[r²SCAN+U+rVV10] V₂Te₂O₇F₂ (space group P1̄) (remark: without scattering by spins): lattice thermal conductivity along the a axis at room temperature from the Boltzmann transport equation with r2SCAN+U = 2.60 W/mK, r2SCAN+U phonon thermal conductivity in the b direction at room temperature from the Boltzmann transport equation = 1.21 W/mK, c-axis lattice thermal conductivity at room temperature from the Boltzmann transport equation with r2SCAN+U = 2.70 W/mK, average lattice thermal conductivity of the isotopically pure crystal at room temperature (BTE, r2SCAN+U) = 2.15 W/mK, phonon thermal conductivity κ_ph in the direction where it is highest, from the Boltzmann equation with r2SCAN+U at room temperature = 2.86 W/mK
[r²SCAN+U] CaVO2 (space group R-3m) (remark: without scattering by spins): lattice thermal conductivity along the a axis at room temperature from the Boltzmann transport equation with r2SCAN+U = 33.08 W/mK, r2SCAN+U phonon thermal conductivity in the b direction at room temperature from the Boltzmann transport equation = 33.08 W/mK, c-axis lattice thermal conductivity at room temperature from the Boltzmann transport equation with r2SCAN+U = 26.99 W/mK, phonon thermal conductivity κ_ph in the direction where it is highest, from the Boltzmann equation with r2SCAN+U at room temperature = 33.08 W/mK, average lattice thermal conductivity of the isotopically pure crystal at room temperature (BTE, r2SCAN+U) = 31.82 W/mK
[r²SCAN+U] Mg₁₅CoO₁₆ (space group P4/mmm) (remark: without scattering by spins): lattice thermal conductivity along the a axis at room temperature from the Boltzmann transport equation with r2SCAN+U = 35.20 W/mK, r2SCAN+U phonon thermal conductivity in the b direction at room temperature from the Boltzmann transport equation = 35.20 W/mK, c-axis lattice thermal conductivity at room temperature from the Boltzmann transport equation with r2SCAN+U = 33.20 W/mK, phonon thermal conductivity κ_ph in the direction where it is highest, from the Boltzmann equation with r2SCAN+U at room temperature = 35.20 W/mK, average lattice thermal conductivity of the isotopically pure crystal at room temperature (BTE, r2SCAN+U) = 36.44 W/mK
[r²SCAN+U] La₂NiO₄ (space group P4₂/ncm) (remark: without scattering by spins): lattice thermal conductivity along the a axis at room temperature from the Boltzmann transport equation with r2SCAN+U = 2.76 W/mK, r2SCAN+U phonon thermal conductivity in the b direction at room temperature from the Boltzmann transport equation = 2.76 W/mK, c-axis lattice thermal conductivity at room temperature from the Boltzmann transport equation with r2SCAN+U = 2.90 W/mK, phonon thermal conductivity κ_ph in the direction where it is highest, from the Boltzmann equation with r2SCAN+U at room temperature = 2.90 W/mK, average lattice thermal conductivity of the isotopically pure crystal at room temperature (BTE, r2SCAN+U) = 2.82 W/mK
[r²SCAN+U+rVV10] V₂BrClF₄ (space group P2/m) (remark: without scattering by spins): lattice thermal conductivity along the a axis at room temperature from the Boltzmann transport equation with r2SCAN+U = 2.18 W/mK, r2SCAN+U phonon thermal conductivity in the b direction at room temperature from the Boltzmann transport equation = 4.73 W/mK, c-axis lattice thermal conductivity at room temperature from the Boltzmann transport equation with r2SCAN+U = 2.58 W/mK, average lattice thermal conductivity of the isotopically pure crystal at room temperature (BTE, r2SCAN+U) = 3.17 W/mK, lattice thermal conductivity along the most conductive direction at room temperature (dispersion-corrected r2SCAN+U) = 4.7 W/mK
[r²SCAN+U+rVV10] MnV5Cl12 (space group C2/m) (remark: without scattering by spins): lattice thermal conductivity along the a axis at room temperature from the Boltzmann transport equation with r2SCAN+U = 12.11 W/mK, r2SCAN+U phonon thermal conductivity in the b direction at room temperature from the Boltzmann transport equation = 10.14 W/mK, c-axis lattice thermal conductivity at room temperature from the Boltzmann transport equation with r2SCAN+U = 1.39 W/mK, average lattice thermal conductivity of the isotopically pure crystal at room temperature (BTE, r2SCAN+U) = 7.87 W/mK, phonon thermal conductivity κ_ph in the direction where it is highest, from the Boltzmann equation with r2SCAN+U at room temperature = 12.11 W/mK
[r²SCAN+U] Na2PbNiO4 (space group Pbcm) (remark: without scattering by spins): lattice thermal conductivity along the a axis at room temperature from the Boltzmann transport equation with r2SCAN+U = 4.26 W/mK, r2SCAN+U phonon thermal conductivity in the b direction at room temperature from the Boltzmann transport equation = 4.67 W/mK, c-axis lattice thermal conductivity at room temperature from the Boltzmann transport equation with r2SCAN+U = 3.22 W/mK, phonon thermal conductivity κ_ph in the direction where it is highest, from the Boltzmann equation with r2SCAN+U at room temperature = 4.67 W/mK, average lattice thermal conductivity of the isotopically pure crystal at room temperature (BTE, r2SCAN+U) = 4.08 W/mK
[r²SCAN+U] Cu2ScO4 (space group C2/c) (remark: without scattering by spins): lattice thermal conductivity along the a axis at room temperature from the Boltzmann transport equation with r2SCAN+U = 15.08 W/mK, r2SCAN+U phonon thermal conductivity in the b direction at room temperature from the Boltzmann transport equation = 11.42 W/mK, c-axis lattice thermal conductivity at room temperature from the Boltzmann transport equation with r2SCAN+U = 15.48 W/mK, phonon thermal conductivity κ_ph in the direction where it is highest, from the Boltzmann equation with r2SCAN+U at room temperature = 15.82 W/mK, average lattice thermal conductivity of the isotopically pure crystal at room temperature (BTE, r2SCAN+U) = 13.42 W/mK
[r²SCAN+U] TiTaO₄ (space group I4₁md) (remark: without scattering by spins): lattice thermal conductivity along the a axis at room temperature from the Boltzmann transport equation with r2SCAN+U = 10.10 W/mK, r2SCAN+U phonon thermal conductivity in the b direction at room temperature from the Boltzmann transport equation = 10.10 W/mK, c-axis lattice thermal conductivity at room temperature from the Boltzmann transport equation with r2SCAN+U = 9.00 W/mK, phonon thermal conductivity κ_ph in the direction where it is highest, from the Boltzmann equation with r2SCAN+U at room temperature = 10.10 W/mK, average lattice thermal conductivity of the isotopically pure crystal at room temperature (BTE, r2SCAN+U) = 9.76 W/mK
[r²SCAN+U] CuMg(SO₄)₂ (space group P2₁/c) (remark: without scattering by spins): lattice thermal conductivity along the a axis at room temperature from the Boltzmann transport equation with r2SCAN+U = 3.77 W/mK, r2SCAN+U phonon thermal conductivity in the b direction at room temperature from the Boltzmann transport equation = 4.56 W/mK, c-axis lattice thermal conductivity at room temperature from the Boltzmann transport equation with r2SCAN+U = 4.39 W/mK, phonon thermal conductivity κ_ph in the direction where it is highest, from the Boltzmann equation with r2SCAN+U at room temperature = 4.56 W/mK, average lattice thermal conductivity of the isotopically pure crystal at room temperature (BTE, r2SCAN+U) = 3.99 W/mK
[r²SCAN+U] LiFe2F7 (space group P21/c) (remark: without scattering by spins): lattice thermal conductivity along the a axis at room temperature from the Boltzmann transport equation with r2SCAN+U = 2.04 W/mK, r2SCAN+U phonon thermal conductivity in the b direction at room temperature from the Boltzmann transport equation = 2.56 W/mK, c-axis lattice thermal conductivity at room temperature from the Boltzmann transport equation with r2SCAN+U = 3.18 W/mK, phonon thermal conductivity κ_ph in the direction where it is highest, from the Boltzmann equation with r2SCAN+U at room temperature = 3.20 W/mK, average lattice thermal conductivity of the isotopically pure crystal at room temperature (BTE, r2SCAN+U) = 2.60 W/mK
[r²SCAN+U] Li3Cr(PO4)2 (space group C2/m) (remark: without scattering by spins): lattice thermal conductivity along the a axis at room temperature from the Boltzmann transport equation with r2SCAN+U = 5.52 W/mK, r2SCAN+U phonon thermal conductivity in the b direction at room temperature from the Boltzmann transport equation = 6.64 W/mK, c-axis lattice thermal conductivity at room temperature from the Boltzmann transport equation with r2SCAN+U = 3.57 W/mK, phonon thermal conductivity κ_ph in the direction where it is highest, from the Boltzmann equation with r2SCAN+U at room temperature = 6.64 W/mK, average lattice thermal conductivity of the isotopically pure crystal at room temperature (BTE, r2SCAN+U) = 5.27 W/mK